Calculated properties

We ran PBEsol on Li2PdO2 (Immm) ([010] axis strained by -2.25%, remaining dimensions unchanged) and found that its εs is 12.0.